amorphous InGaZnO4 (cooled at 3 K/ps), O atom (bonded to 1 Ga and 2 Zn; 3.08 Å from the defect) at an O vacancy holding one H (charge -1; as H on metal; the missing O was bonded to 3 In; nearest metals In at 1.9 Å, In at 1.9 Å, In at 2.0 Å, Zn at 2.9 Å and Ga at 3.5 Å) by HSE06 on r²SCAN geometries (remark: such values missed their lab check; a learned potential made the glass; metals trap two of the electrons, and in HSE06 such forms are almost never as stable as charge +1; includes a lasting rearrangement of the glass) => quadrupole coupling C_Q of ¹⁷O 5.23 MHz